Computed values

Formula	Method	Remark	r(Si–C) within the adsorbate [Å]	Longest C-C bond length in the adsorbate [Å]
cyclo[CH(SiI)CHCHCHCH] adsorbate on the Mo/Si-terminated (110) surface of the tetragonal polymorph of MoSi₂	rev-vdW-DF2	some starts fell apart, so it may be short-lived	1.93	1.55